First-principles data

Within HISS, Si_In-H complex near the a-HfO2/a-In3GaZn2O8 interface (3.3 Å into the amorphous In3GaZn2O8 from interface 1) (remark: one site in one model; not checked against measurements) is found to have a passivation reaction energy referenced to H2 molecules, with the Fermi level at mid-gap of amorphous In3GaZn2O8 (negative = exothermic) of -1.76 eV.
N on O's site with added H near the interface of amorphous SiO2 on amorphous InGaZnO4 (model 2) (1.5 Å into the amorphous InGaZnO4 from interface 1) was studied in HSE06 (remark: one site in one model; the passivant doesn't stay bonded at the defect; a nearby site is lower; a lower state of another sort isn't counted; includes a wider rearrangement of the stack; an unsure charge correction; its depth differs with its charge; not checked against measurements), where its passivation reaction energy referenced to H2 molecules, with the Fermi level at mid-gap of amorphous InGaZnO4 (negative = exothermic) equals -2.34 eV.
3 H added to a Ga vacancy near the interface of a-HfO2 deposited on a-InGa3Zn2O8 (3.0 Å into the amorphous InGa3Zn2O8 from interface 1) was studied in HSE06 (remark: one site in one model; includes a wider rearrangement of the stack; not checked against measurements), where its passivation reaction energy referenced to H2 molecules, with the Fermi level at mid-gap of amorphous InGa3Zn2O8 (negative = exothermic) equals -5.79 eV.
Within HISS, defect complex V_O + 2 H near the heterointerface of an amorphous Al2O3 film on amorphous InGaZnO4 (1.2 Å into the amorphous Al2O3 from interface 1) (remark: one site in one model; includes a wider rearrangement of the stack; a lower structure may be missing; the passivant doesn't stay bonded at the defect; an unsure charge correction; not checked against measurements) is found to have a passivation reaction energy referenced to H2 molecules, with the Fermi level at mid-gap of amorphous InGaZnO4 (negative = exothermic) of -2.98 eV.